Task: estimate the GW (G₀W₀@r2SCAN) result for the (100) face of CaMgGe (No. 62) (film 11.1 angstroms in thickness) (remark: doubtful: the k-points may have missed a band edge, or a crossing of bands).
Answer: calculated band-gap energy 0.53 eV

Task: estimate the GGA-PBEsol result for S incorporated on the P sublattice (SP) (next to 1 Al and 3 Ga) in Ga<sub>7</sub>AlN<sub>6</sub>P<sub>2</sub> (No. 8) (substitution level 1/4).
Answer: energy of substitution -0.20 eV

Task: estimate the r²SCAN result for Sc<sub>2</sub>Rh<sub>4</sub>ZnAgB (No. 107).
Answer: aggregate shear-wave velocity V<sub>S</sub> 2.484 km s⁻¹ and θ<sub>D</sub> from the mean sound velocity 341.1 K

Q: What does N12 give for Ag incorporated on the Mo sublattice (AgMo) (next to 4 Nb and 4 W) in Nb<sub>3</sub>W<sub>2</sub>Mo<sub>4</sub> (No. 164) (substitution level 1/16) (remark: doubtful: it includes the strain energy of another functional's geometry)?
A: The energy of substitution is 2.33 eV.

Task: estimate the HSE result for the (100) face of lithium zinc phosphate (No. 82) (film 9.5 angstroms in thickness).
Answer: ionization potential (IP) 8.85 eV

Task: estimate the HSE result for P incorporated on the C sublattice (PC) in TaMo<sub>4</sub>CN<sub>4</sub> (No. 156) (substitution level 1/4).
Answer: DOS within ~0.4 eV of E<sub>F</sub> 0.330 states/eV per atom

Task: estimate the GFN1-xTB (tight binding) result for a neutral Se vacancy (VSe) (site 1 of 3) in TaW<sub>3</sub>S<sub>2</sub>Se<sub>6</sub> (No. 25) (supercell size: 24 atoms).
Answer: DOS within ~0.4 eV of E<sub>F</sub> 0.277 states/eV per atom

Task: estimate the mBEEF result for the (100) face of TiPtPdAu (No. 119) (film 7.9 angstroms in thickness).
Answer: E<sub>vac</sub> − E<sub>F</sub> 4.78 eV

Task: estimate the HSE result for the (010) face of orthorhombic gersdorffite (nickel arsenic sulfide) (film 16.8 angstroms in thickness).
Answer: calculated band-gap energy 0.00 eV

Task: estimate the r²SCAN result for a neutral Li vacancy (VLi) in LiMnAsO<sub>5</sub> (No. 2) (32-atom supercell, referenced to the pure elements).
Answer: defect formation energy 5.13 eV

Q: What does GGA-PBEsol give for the (110) face of Sn<sub>2</sub>OFBr (No. 67) (film 5.1 angstroms in thickness)?
A: The calculated minimum direct band gap is 2.364 eV.

Q: What does r²SCAN give for Mn incorporated on the Sn sublattice (MnSn) (site 2 of 6) in Sn<sub>3</sub>Ge<sub>4</sub> (No. 1) (substitution level 1/12)?
A: The DOS within ~0.4 eV of E<sub>F</sub> is 0.148 states/eV per atom, the spin polarization near the Fermi level is 24.12 %, the total magnetic moment per cell is 3.506 μ_B and the largest single-site spin moment (m<sub>max</sub>) is 3.907 μ_B.

Q: What does GGA-PBEsol give for the (100) face of HfAsP (No. 129) (film 10.7 angstroms in thickness)?
A: The E<sub>vac</sub> − E<sub>F</sub> is 4.32 eV.

Q: What does HSE give for Ta<sub>2</sub>W<sub>2</sub>Mo (No. 166) (remark: doubtful: it includes the strain energy of another functional's geometry)?
A: The heat of formation is -0.08 eV/atom.

Q: What does HSE12s give for Sn2Se3Te (Pmn21)?
A: The calculated minimum direct band gap is 0.290 eV.

Task: estimate the HSE result for the (11-20) face of TlMnAsI<sub>6</sub> (No. 149) (film 14.6 angstroms in thickness).
Answer: net magnetic moment μ 0.56 μB per atom

Task: estimate the MACE-MPA-0+D3(BJ) (machine-learned potential) result for an atomically thin sheet of niobium oxide dibromide (No. 2) (1 monolayer) (remark: doubtful).
Answer: cleavage energy 0.28 J m-2

Q: What does HSE give for Mn<sub>8</sub>Co (No. 139) (remark: not the ground state; doubtful)?
A: The calculated band-gap energy is 0.00 eV.

Task: estimate the rev-vdW-DF2 result for P incorporated on the As sublattice (PAs) in YPdAs (No. 129) (substitution level 1/8).
Answer: DOS within ~0.4 eV of E<sub>F</sub> 0.154 states/eV per atom

Q: What does r²SCAN give for the (11-20) face of La<sub>2</sub>CoSi (No. 160) (film 8.1 angstroms in thickness)?
A: The specific surface energy is 0.98 J m-2.

Task: estimate the r²SCAN result for Hf<sub>2</sub>WPb (No. 123).
Answer: average volume per atom 20.4 Å³/atom

Task: estimate the r²SCAN result for Ba<sub>2</sub>MgZnGe<sub>2</sub> (No. 12).
Answer: theoretical density 4.813 g/cm3, average nearest-neighbor distance 2.907 Å, lattice parameter a 20.92 Å, b-axis length 4.574 Å, unit-cell edge length c 7.945 Å and β (conventional cell) 112.3 deg

Task: estimate the r²SCAN result for Ti<sub>2</sub>WIn (No. 123).
Answer: lattice parameter a 3.294 Å and unit-cell edge length c 6.418 Å

Q: What does MACE-MPA-0 (machine-learned potential) give for Au incorporated on the Ru sublattice (AuRu) in RuPdGa<sub>2</sub> (No. 225) (substitution level 1/8)?
A: The energy of substitution is 0.53 eV.